## EuAg$_{2}$Zn$_{3}$ (space group P6/mmm, No. 191)
r2SCAN results
volume-normalised absorption cross-section of a small spherical particle in water over 400–700 nm: 26 μm²/μm³
volume-normalised absorption cross-section of a small spherical particle in water over 700–1350 nm: 3.6 μm²/μm³